Calculated properties

formula & space group & functional & result \\
\hline
ScZnGa$_{5}$ & P4/mmm, no. 123 & DFT-r2SCAN & electric field gradient V$_{zz}$ at Sc -0.58 ×10²¹ V/m²; scandium electric field gradient (EFG) asymmetry parameter 0.00; magnitude of the Sc quadrupole coupling constant 3.09 MHz; highest Sc NQR frequency 0.663 MHz; electric field gradient V$_{zz}$ at Zn 0.74 ×10²¹ V/m²; zinc electric field gradient (EFG) asymmetry parameter 0.00 \\
Na4ReO5 & P-1 & DFT-r2SCAN & hole effective mass at 9° from [011] 11 mₑ; hole effective mass at 17° from [1$\bar{1}$1] 27 mₑ; hole effective mass at 13° from [110] 32 mₑ \\